Computed values

According to r²SCAN+D3(BJ), Zn2HgS3 (P1) (remark: doubtful: the cell and its end members may not have kept one structure) has an alloy formation enthalpy from the P3221 parent compounds HgS and ZnS of 45.27 meV/atom.
According to rVV10, Zn5HgS6 (P1) (remark: doubtful: the cell and its end members may not have kept one structure) has an alloy formation enthalpy from the P3221 parent compounds HgS and ZnS of 26.22 meV/atom.